Calculated properties

## slab model of the monoclinic Hf$_{0.5}$Zr$_{0.5}$O$_2$ (001) surface (P21/c, free-standing, 6 cation layers), 2×1 lateral cell, Hf and Zr alternating plane by plane, bare surfaces, 1 Be on Hf sites and 1 O vacancy per 53 Å² cell, dopants at the outermost cation layer, face with the lower vacuum level before doping
LDA on r2SCAN+rVV10 geometries results
remark: not checked against measurements
solution energy per Be, taking up wurtzite BeO and giving off monoclinic HfO$_2$: 0.450 eV per Be
ΔE$_{vac}$(doped) − ΔE$_{vac}$(undoped), both taken as the originally higher-E$_{vac}$ face minus the originally lower one: 0.22 eV